## Cu1 In1 S3 Zr1 [No. 62]
r²SCAN results
total magnetic moment per atom: 0.00 μ_B/atom

## Cu4 Ni7 Si1 [No. 47]
r²SCAN results
remark: the magnetic order is undecided
total magnetic moment per atom: 0.16 μ_B/atom

## Ti4Ta5W4Al3 [Fm-3m]
GGA-PBEsol results
total magnetic moment per atom: 0.00 μ_B/atom

## O2 Pd6 Ra9 [No. 148]
r²SCAN results
total magnetic moment per atom: 0.00 μ_B/atom

## Mn1 N8 Pa1 U3 [No. 107]
r²SCAN results
total magnetic moment per atom: 0.08 μ_B/atom

## Be1 Co5 Ga4 [No. 123]
r²SCAN results
total magnetic moment per atom: 0.00 μ_B/atom

## Cu5 Li1 Na1 Si5 Sr2 Th2 [No. 160]
r2SCAN+rVV10 results
total magnetic moment per atom: 0.00 μ_B/atom

## ordered BeSn0.5Si0.5P2 [No. 31]
r2SCAN+rVV10 results
total magnetic moment per atom: 0.00 μ_B/atom

## Sr1 Te2 Zn1 [No. 62]
r2SCAN+rVV10 results
total magnetic moment per atom: 0.00 μ_B/atom

## Na1 O8 Re1 Sr1 W1 [No. 82]
HSE results
total magnetic moment per atom: 0.00 μ_B/atom

## Y2WC2 [C2/c]
r²SCAN results
total magnetic moment per atom: 0.00 μ_B/atom

## KCuTe [P63/mmc]
r²SCAN results
total magnetic moment per atom: 0.00 μ_B/atom

## O3 Ru1 Ti1 [No. 148]
r2SCAN+U+rVV10 results
total magnetic moment per atom: 0.00 μ_B/atom

## Hg1 I1 Se8 Ti4 [No. 160]
r2SCAN+rVV10 results
remark: the magnetic order is undecided
total magnetic moment per atom: 0.07 μ_B/atom

## Ba3 Cs1 Nb4 O13 [No. 123]
r²SCAN results
total magnetic moment per atom: 0.00 μ_B/atom

## Ru4 Si7 [No. 146]
r²SCAN results
total magnetic moment per atom: 0.00 μ_B/atom

## MoP2S [P-1]
r²SCAN results
total magnetic moment per atom: 0.00 μ_B/atom

## 2H-niobium ditelluride [No. 194]
r2SCAN+rVV10 results
remark: the magnetic order is undecided
total magnetic moment per atom: 0.00 μ_B/atom

## Ga1 N3 Ni12 Zn3 [No. 166]
r²SCAN results
remark: the magnetic order is undecided
total magnetic moment per atom: 0.00 μ_B/atom

## Be1 Hf1 Te1 [No. 164]
r²SCAN results
total magnetic moment per atom: 0.00 μ_B/atom

## Cu2 Ni1 Sr3 [No. 63]
GGA-PBEsol results
total magnetic moment per atom: 0.00 μ_B/atom

## CsTi2(PO4)3 [R-3c]
HSE results
total magnetic moment per atom: 0.00 μ_B/atom

## Ba1 Ga3 Ni5 [No. 67]
r²SCAN results
total magnetic moment per atom: 0.00 μ_B/atom

## Li4 N6 Si2 Sr3 [No. 8]
r²SCAN results
total magnetic moment per atom: 0.00 μ_B/atom

## Au1 Cd16 Ge8 P31 Si8 [No. 1]
r2SCANh results
total magnetic moment per atom: 0.00 μ_B/atom

## As4 Ca7 Cd4 Te5 [No. 166]
r2SCAN+rVV10 results
total magnetic moment per atom: 0.00 μ_B/atom

## La1 Ni8 Pr1 Ru2 [No. 51]
r²SCAN results
remark: 4f moments left out
total magnetic moment per atom: 0.48 μ_B/atom

## ordered In0.25Al0.75P [No. 215]
r²SCAN results
total magnetic moment per atom: 0.00 μ_B/atom

## Cs3 Mo2 O24 S6 Tl1 [No. 147]
r2SCAN+U results
remark: the magnetic order is undecided
total magnetic moment per atom: 0.17 μ_B/atom

## Hf5 Ni21 Pt5 Te10 [No. 79]
r²SCAN results
total magnetic moment per atom: 0.00 μ_B/atom

## BiSnNb2S4 [P3m1]
r2SCAN+rVV10 results
total magnetic moment per atom: 0.00 μ_B/atom

## B15 Be1 Mg3 Y1 [No. 6]
r²SCAN results
total magnetic moment per atom: 0.00 μ_B/atom